Simulation summary

Q: What does HSE give for discandium trisulfide in Fddd (under 0.5 GPa) (remark: doubtful)?
A: The mean electron effective mass is 0.45 electron masses.

Q: What does HSE06+D3(BJ) give for C18H10Cl2O2S2 in P-1 (ε_[100] = -1.2%, uniaxial) (remark: doubtful)?
A: The mean electron effective mass is 5.59 electron masses.

Q: What does rVV10 give for BaSbS2F in P2_1/c (remark: doubtful)?
A: The mean electron effective mass is 0.51 electron masses.

Task: estimate the rVV10 result for C6H4N2Se in P21/c.
Answer: mean electron effective mass 2.85 electron masses

Task: estimate the LDA result for tetragonal calcium titanium trioxide in I4/mcm (ε_[100] = +1.6%, uniaxial) (remark: doubtful).
Answer: mean electron effective mass 0.86 electron masses

Q: What does r²SCAN give for CaMg5Se6 in C2/m (+0.8% biaxial strain in the (100) plane)?
A: The mean electron effective mass is 0.36 electron masses.

Q: What does PBEsol+D3(BJ) give for chalcopyrite CuAlS2 in I-42d (+4.5% shear strain between [100] and [001])?
A: The mean electron effective mass is 0.42 electron masses.
In the lab, unstrained CuAlS2 (I-42d) shows an electron mass of 0.12 m_e (single crystal, exciton reflectivity analysis).

Q: What does GGA-PBEsol give for delafossite copper indium oxide (sheared by +2.25% between the [0001] and [11-20] axes)?
A: The mean electron effective mass is 0.50 electron masses.